DFT results

Q: What does r²SCAN give for hexagonal BNaO4Si in P63, No. 173?
A: The elastic stiffness constant C11 is 207 GPa, the elastic stiffness constant C12 is 55.0 GPa, the elastic stiffness constant C13 is 33.7 GPa, the elastic stiffness constant C33 is 182 GPa and the elastic stiffness constant C44 is 70.3 GPa.

Q: What does r²SCAN give for rhombohedral Ba3GeO5 in R3m, No. 160 (remark: has imaginary modes)?
A: The most imaginary phonon frequency is -47 cm-1 and the high-frequency edge of the phonon DOS is 763 cm-1.

Q: What does HSE06 + SOC give for electrons in Ba2Y2O5 in C2/m?
A: The maximum power factor per unit relaxation time (PF/τ) at 300 K is 7.1 ×10¹⁰ W/(m K² s), the maximum power factor per unit relaxation time (PF/τ) at 600 K is 20 ×10¹⁰ W/(m K² s) and the maximum power factor per unit relaxation time (PF/τ) at 900 K is 35 ×10¹⁰ W/(m K² s).

Q: What does HSE06 + SOC give for holes in CsAu(NH3) in C2/c?
A: The thermopower S with 1e+18 carriers/cm³ at 600 K is 568 uV/K, the thermopower S with 1e+19 carriers/cm³ at 600 K is 370 uV/K, the thermopower S with 1e+20 carriers/cm³ at 600 K is 174 uV/K and the thermopower S with 1e+21 carriers/cm³ at 600 K is 39 uV/K.

Q: What does HSE06 + SOC give for holes in HgCdTeSe in R3m?
A: The thermopower S with 1e+18 carriers/cm³ at 300 K is 286 uV/K, the thermopower S with 1e+19 carriers/cm³ at 300 K is 151 uV/K and the thermopower S with 1e+20 carriers/cm³ at 300 K is 66 uV/K.

Q: What does r²SCAN give for pyrochlore dysprosium ruthenate (300 K)?
A: The frequency at 50% cumulative lattice thermal conductivity is 51 cm-1 and the frequency at 90% cumulative lattice thermal conductivity is 184 cm-1.

Task: estimate the HSE06 + SOC result for conduction electrons in zuktamrurite (iron diphosphide).
Answer: thermopower S with 1e+18 carriers/cm³ at 900 K -729 uV/K, thermopower S with 1e+19 carriers/cm³ at 900 K -532 uV/K, thermopower S with 1e+20 carriers/cm³ at 900 K -336 uV/K and thermopower S with 1e+21 carriers/cm³ at 900 K -163 uV/K

Task: estimate the r²SCAN result for rhombohedral stannum indium sulfide (In4SnS8) in R3m, No. 160.
Answer: NLO coefficient d_powder 23.2 pm/V, maximum SHG coefficient d for parallel pump and harmonic polarizations 43.2 pm/V and Miller's delta 0.139 pm/V

Task: estimate the r²SCAN + SOC result for holes in BaCa2Bi2 in P-3m1 (remark: The undoped crystal's own electrons and holes change the coefficient by 10 μV/K or more up to 10¹⁸ per cm³ at 900 K, and the second set's often at heavier doping and lower temperature too. Those values hang on the gap, and on giving electrons and holes the same relaxation time. r2SCAN usually makes a gap too narrow. HSE06 gives these bands a gap of 1.18 eV).
Answer: thermopower S with 1e+18 carriers/cm³ at 900 K 433 uV/K, thermopower S with 1e+19 carriers/cm³ at 900 K 522 uV/K, thermopower S with 1e+20 carriers/cm³ at 900 K 332 uV/K and thermopower S with 1e+21 carriers/cm³ at 900 K 161 uV/K

Q: What does r²SCAN + SOC give for conduction electrons in tetragonal Cu2MgSnTe4 in I-4, No. 82 (remark: The undoped crystal's own electrons and holes change the coefficient by 10 μV/K or more up to 10¹⁹ per cm³ at 300 K, up to 10¹⁹ at 600 K and up to 10²⁰ at 900 K, and the second set's often at heavier doping and lower temperature too. Those values hang on the gap, and on giving electrons and holes the same relaxation time. r2SCAN usually makes a gap too narrow. HSE06 gives these bands a gap of 0.54 eV)?
A: The thermopower S with 1e+18 carriers/cm³ at 600 K is -68 uV/K, the thermopower S with 1e+19 carriers/cm³ at 600 K is -119 uV/K, the thermopower S with 1e+20 carriers/cm³ at 600 K is -125 uV/K and the thermopower S with 1e+21 carriers/cm³ at 600 K is -62 uV/K.

Q: What does r²SCAN give for chalcopyrite zinc silicon nitride?
A: The single-axis rms displacement u_rms (Zn, 0 K) is 0.039 Å, the single-axis rms displacement u_rms (Si, 0 K) is 0.038 Å and the single-axis rms displacement u_rms (N, 0 K) is 0.047 Å.

Q: What does r²SCAN + SOC give for holes in tetragonal F2OPb2 in P42/nmc, No. 137?
A: The thermopower S with 1e+18 carriers/cm³ at 900 K is 844 uV/K, the thermopower S with 1e+19 carriers/cm³ at 900 K is 646 uV/K, the thermopower S with 1e+20 carriers/cm³ at 900 K is 447 uV/K and the thermopower S with 1e+21 carriers/cm³ at 900 K is 249 uV/K.

Task: estimate the r²SCAN result for tetragonal Li6O4Zn in P42/nmc, No. 137 (300 K).
Answer: median mean free path of heat carriers 29 nm, thermal-conductivity-weighted median phonon group velocity 4.2 km/s and median relaxation time τ of the heat carriers 5.7 ps

Task: estimate the r²SCAN result for orthorhombic AsO5P in P212121, No. 19 (300 K).
Answer: lattice thermal conductivity κL 9.5 W/(m K), isotopically pure lattice thermal conductivity 9.5 W/(m K), lattice thermal conductivity at a grain size of 100 nm 6.1 W/(m K), lattice contribution to the thermal diffusivity 4.2 mm²/s, isochoric heat capacity per unit volume 2.27 MJ/(m³ K) and heat-capacity-weighted anharmonic linewidth (% of frequency) 0.97

Task: estimate the r²SCAN result for orthorhombic Er3Ga8Ir3 in Immm, No. 71.
Answer: λep 0.49, Σλ_ν/λ for the three lowest phonon branches (ν = 1–3) 15 %, superconducting Tc without 4f moments 0.90 K, SC transition temperature including gap anisotropy in the absence of 4f moments 1.0 K, superconducting transition temperature from the McMillan equation without 4f moments 1.0 K and Allen–Dynes Tc neglecting 4f magnetic moments 1.0 K

Task: estimate the r²SCAN result for monoclinic Al2O11Se4 in Pc, No. 7.
Answer: averaged Al self-IFC 295 N/m, averaged Se self-IFC 534 N/m and averaged O self-IFC 265 N/m